DFT results

- 3C-carborundum, Cl at an interstitial site, charge +1, no free-carrier scattering: HSE06 (partly with r²SCAN force constants) + T-matrix and Boltzmann transport (remark: the same calculation in r2SCAN missed its lab check on dopants that give free carriers; the defect's scattering is probably a little low; may not be converged in the phonon mesh; from a small supercell, whose images affect the defect strongly) lattice thermal conductivity at 300 K for a defect concentration of 1 × 10¹⁷ cm⁻³ 539 W m-1 K-1, 300 K lattice thermal conductivity at a defect density of 1E18 cm-3 522 W m-1 K-1, lattice heat conductivity for 1 × 10¹⁹ defects per cubic centimeter at 300 K 430 W m-1 K-1, phonon thermal conductivity at 300 K and a defect density of 1 × 10²⁰ cm⁻³ 246 W m-1 K-1, phonon thermal conductivity at 300 K and a defect density of 1 × 10²¹ cm⁻³ 110 W m-1 K-1